In3N2P (Cmc2_1), Cd(In) defect (site 3 of 3), substitution level 1/12; HSE06; average DOS within approximately ±0.4 eV of the Fermi level 0.095 states/eV per atom
IrCoPt (I4mm), Ni substituting for Ir, 1 in 18; r2SCAN; average DOS within approximately ±0.4 eV of the Fermi level 1.001 states/eV per atom; spin polarization ratio near the Fermi energy -1.97 %; highest spin moment of any atom 2.121 μB
SnSTe (Pmc21); TASK; average DOS within approximately ±0.4 eV of the Fermi level 0.116 states/eV per atom
Mg2LaCo9 (C2/m); PBEsol; average DOS within approximately ±0.4 eV of the Fermi level 1.243 states/eV per atom; spin polarization ratio near the Fermi energy -63.48 %; highest spin moment of any atom 1.490 μB
HfVCo2Si2 (Pmn2_1); r2SCAN; average DOS within approximately ±0.4 eV of the Fermi level 0.723 states/eV per atom; ΔH_mix relative to HfCoSi (Pnma) and VCoSi (Pnma) 33.29 meV atom⁻¹
Ba3Sr (P-6m2), Cs(Ba) defect (next to 12 Ba), substitution level 1/27; r2SCAN+SOC; average DOS within approximately ±0.4 eV of the Fermi level 1.683 states/eV per atom
LaPt2ZnSi (P4/nmm); optB88-vdW; average DOS within approximately ±0.4 eV of the Fermi level 0.672 states/eV per atom
CrCoPt2 (P4/mmm); r2SCAN; average DOS within approximately ±0.4 eV of the Fermi level 0.794 states/eV per atom; spin polarization ratio near the Fermi energy 21.66 %; highest spin moment of any atom 3.129 μB
MnCo3Ni6 (P2_1/m); HSE06 (remark: doubtful: the run may have ended in a false, metastable or unconverged electronic or spin state); average DOS within approximately ±0.4 eV of the Fermi level 0.316 states/eV per atom; spin polarization ratio near the Fermi energy -35.85 %
eta-Ti4Cu2O, Ag(Cu) defect, substitution level 1/8; optPBE-vdW; average DOS within approximately ±0.4 eV of the Fermi level 0.908 states/eV per atom; spin polarization ratio near the Fermi energy -3.22 %; total spin moment m_s of the cell 1.772 μB; highest spin moment of any atom 0.174 μB
Hf3Zr9O4 (R32), P(O) defect (next to 3 Hf and 3 Zr), substitution level 1/8; PBEsol; average DOS within approximately ±0.4 eV of the Fermi level 0.618 states/eV per atom
Ba6Ga5N (R-3c), neutral N-on-Ga antisite (4-fold site), 24-atom cell; HLE17; average DOS within approximately ±0.4 eV of the Fermi level 0.578 states/eV per atom
YPd7Si2 (I4/mmm), H(i)⁰ defect, simulation box of 30 atoms; r2SCAN; average DOS within approximately ±0.4 eV of the Fermi level 0.269 states/eV per atom
TaNi6Cu5 (P2/m); HSE06; average DOS within approximately ±0.4 eV of the Fermi level 0.314 states/eV per atom
Zr3Ir2PdAl3 (P-62m); r2SCAN; average DOS within approximately ±0.4 eV of the Fermi level 0.403 states/eV per atom
Ca3NTe (R-3m), Se substituting for Te, 1 in 7; vdW-DF-C09; average DOS within approximately ±0.4 eV of the Fermi level 0.426 states/eV per atom
Hf2Zr2Ir2CoNi (P-4m2); r2SCAN; average DOS within approximately ±0.4 eV of the Fermi level 0.680 states/eV per atom; spin polarization ratio near the Fermi energy 7.45 %; highest spin moment of any atom 1.735 μB; ΔH_mix relative to HfZrIrCo (F-43m) and HfZrIrNi (F-43m) 2.631 meV atom⁻¹
Sr3ZnN (R-3m); SG4; average DOS within approximately ±0.4 eV of the Fermi level 0.770 states/eV per atom
Fe7Co5Pd2 (P4/mmm), Zn(Fe) defect (site 3 of 4), 7.14% Zn substitution; r2SCAN; average DOS within approximately ±0.4 eV of the Fermi level 0.496 states/eV per atom; spin polarization ratio near the Fermi energy -51.17 %; total spin moment m_s of the cell 57.25 μB; highest spin moment of any atom 3.118 μB
HfPdZn4 (P4/mmm), Pd(Zn)⁰ defect (13-fold site), simulation box of 24 atoms; PBEsol; average DOS within approximately ±0.4 eV of the Fermi level 0.472 states/eV per atom
PdNiCuSn (I-4m2), Bi(Sn) defect, substitution level 1/8; r2SCAN+rVV10; average DOS within approximately ±0.4 eV of the Fermi level 0.446 states/eV per atom
Ni7GeSb2P2 (I4/mmm), In(Ge) defect, substitution level 1/4; r2SCAN+SOC; average DOS within approximately ±0.4 eV of the Fermi level 0.401 states/eV per atom
Y3Cu2Ga7 (R-3m), B(i)⁰ defect, simulation box of 48 atoms; optB88-vdW; average DOS within approximately ±0.4 eV of the Fermi level 0.333 states/eV per atom
CoNiAgCu (Pmm2), Cd(Ag) defect, substitution level 1/8; r2SCAN+rVV10; average DOS within approximately ±0.4 eV of the Fermi level 0.657 states/eV per atom; spin polarization ratio near the Fermi energy -52.27 %; total spin moment m_s of the cell 19.65 μB; highest spin moment of any atom 2.061 μB